Simulation summary

[PBEsol] LiF (lithium fluoride), -1% uniaxial strain along [001]: theoretical band gap = 9.16 eV; vs lab value: unstrained LiF (Fm-3m): band gap 13.6 eV (direct)
[r2SCAN] VCuCl₂F (space group C2/m), at 4.5 GPa: lattice constant a = 7.883 Å, lattice constant b = 6.629 Å, lattice constant c = 6.588 Å, density = 4.119 g/cm³, mean distance to the nearest neighbour = 2.213 Å, shortest distance from Cu to its first shell of neighbours = 2.374 Å
[WC] GaAl₂ (space group I4/mmm), at 2.5 GPa: density of states within about 0.2 eV of the Fermi level = 0.387 states/eV per atom
[PBE+D3(BJ)] ScOBiS₂ (space group P4/nmm) (remark: doubtful: the cell is unstable against strain in DFT): elastic constant C11 = 148.2 GPa, elastic constant C12 = 58.72 GPa, elastic constant C13 = 45.25 GPa, elastic constant C33 = 95.22 GPa, elastic constant C44 = -7.84 GPa
[HSE06@PBE] SnPbSi₂O₈ (space group Pm): theoretical smallest direct gap = 2.370 eV
[SevenNet-0 (machine-learned potential)] Fe₂IrNi₅ (space group I4/mmm): elastic constant C44 = 73.01 GPa
[PBEsol] Ga₂In₃AlN₆ (space group Amm2): mean electron mass = 0.26 m_e
[PBEsol] FeCoNi₂ (space group Pmm2): volume = 10.6 Å³/atom